DFT results

r2SCAN with spin–orbit coupling run on In4NiCa (Cmcm) (remark: not checked against measurements) finished: electron-phonon coupling constant λ = 0.312, transport electron-phonon coupling constant λ_tr (along a) = 0.299, transport electron-phonon coupling constant λ_tr (along b) = 0.322, transport electron-phonon coupling constant λ_tr (along c) = 0.329, logarithmic average phonon energy ω_log = 10.5 meV
harmonic transition-state theory on r2SCAN+rVV10//rev-vdW-DF2 run on reaction Sc(N(CH3)2)3* → Sc(CH3NCH2)(N(CH3)2)2* + H* on Al/Sc-terminated Al3Sc(111) precovered with 6.9 CH3 per nm², 2.03 nm² cell (remark: the same calculation in rev-vdW-DF2 missed its lab check on clean surfaces' barriers; may be too fast, as any rise to the separated fragments isn't counted) finished: log10 of the forward rate constant in s⁻¹ (200 °C) = -0.3, log10 of the forward rate constant in s⁻¹ (300 °C) = 2.0, log10 of the forward rate constant in s⁻¹ (400 °C) = 3.7, log10 of the reaction probability per collision from the gas (300 °C, if the layer doesn't block it) = -4.7
HSE06 ΔSCF on r2SCAN+rVV10 geometries run on NH2/H-terminated AlN(10-10) (one NH2 on each top-layer Al, one H on each top-layer N), N atom (in H7N3Ta; bonded to 3 H and Ta) of the adsorbed product of the step N-H* + N-Ta(NH2)4* → (N)2Ta(NH2)3* + NH3 (earlier: TaCl5 binds at N-H and loses Cl as HCl, then NH3 replaces the grafted group's Cl with NH2, releasing HCl (four times)), coverage 1.08 per nm² (remark: its lab check passed, but had no case like this; one NH2 had gained or lost an atom beforehand, which the equation doesn't show; the product may have lower forms) finished: core-level N 1s binding energy (from the vacuum level of the adsorbate-free surface, calibrated to one measured line) = 405.52 eV, core-level N 1s binding-energy shift (relative to the substrate's own line) = 4.58 eV
r2SCAN meta-GGA run on zincblende indium phosphide (F-43m), hydrogen–phosphorus defect pair (H_i–P_In), charge +1 finished: Bader charge of In (mean over 3 atoms 5.2 Å from the defect's centre) = 0.83 e
HSE06 hybrid DFT run on wurtzite CdSe (P63mc), Re on Cd's site finished: lowest stable charge = 0.00 e
optB88-vdW on rev-vdW-DF2 geometries run on (111) face of bare rhodium, ordered monolayer of the alkyne C12H5F17 (R-C≡CH → RCC* + ½ H2, R = 1H,1H,2H,2H-perfluorodecyl), 2.68 molecules per nm², 1 per cell (remark: not checked against measurements; noisy by about 0.05 eV) finished: work function of the uncoated surface = 5.46 eV
r2SCAN+rVV10 run on a free-standing (-101) film of 8 cation layers cut from monoclinic (P21/c) HfO2, with 3 H2O taken up on each face per 35 Å² cell (remark: not checked against measurements) finished: mean bond length of OH bound to 3 cations (at the surface) = 2.29 Å, mean Bader charge of OH bound to 3 cations (at the surface) = -0.70 e, mean bond length of H2O bound to 1 cation (at the surface) = 2.25 Å, mean Bader charge of H2O bound to 1 cation (at the surface) = -0.02 e
DFT (PBEsol) run on a single Ta adatom on Al(100) (remark: the same calculation in r2SCAN+rVV10 missed its lab check on barriers; the adatom is metastable, as it's lower once it enters or rearranges the surface) finished: barrier for exchange with a surface atom = 0.099 eV